compound & system & functional & remark & C 1s binding energy (referenced to the vacuum level of the adsorbate-free surface, calibrated to one measured line) [eV] \\
\hline
a-SiO$_{2}$ with CH$_{3}$ bonded to surface Si at 4.1 groups/nm² & C atom (in C4H8O; bonded to H, O and C, and to C of the surface) of reacted butanal (turned into C5H11O (with CH3 from the slab, on Si)), areal coverage of 0.69 per square nanometer & HSE06 ΔSCF on r2SCAN+rVV10 geometries & its lab check passed, but had no case like this; one small patch, and a learned potential made the glass; other products may be lower & 291.10 \\